DFT results

Q: What does HISS+SOC give for a (0 0 1) slab of marrite (AgAsPbS$_{3}$) (7.3 Å slab) (remark: doubtful: it includes the strain energy of another functional's geometry)?
A: The surface energy per unit area is 0.24 J m⁻².

Q: What does MEAM (force field) give for a (0 0 1) slab of CoNi (C2/m) (15.1 Å slab)?
A: The surface energy per unit area is 1.83 J m⁻².

Task: estimate the MACE-MPA-0 (machine-learned potential) result for the (010) surface of CuHgO2 (C2/m) (7.5 Å film).
Answer: surface energy per unit area 1.02 J m⁻²

Task: estimate the r2SCAN meta-GGA result for a (11-20) slab of β-CNb$_{2}$ (P-31m) (8.1 Å slab).
Answer: surface energy per unit area 3.36 J m⁻²

Q: What does HSE06 hybrid DFT give for a (1 0 0) slab of Cd$_{3}$S$_{3}$Te$_{2}$Zn$_{2}$ (I-4m2) (8.4 Å slab)?
A: The surface energy per unit area is 0.28 J m⁻².

Q: What does PET-OMAD-S (machine-learned potential) give for the (11-20) surface of Ti3AgTe6 (R-3) (9.8 Å film)?
A: The surface energy per unit area is 0.47 J m⁻².

Task: estimate the EAM (force field) result for a (0 0 1) slab of MoTa (Pmmm) (11.4 Å slab).
Answer: surface energy per unit area 2.14 J m⁻²

Q: What does HSE06 hybrid DFT give for the (11-20) surface of RbAuTe (P63/mmc) (7.0 Å film) (remark: doubtful: it includes the strain energy of another functional's geometry)?
A: The surface energy per unit area is 0.16 J m⁻².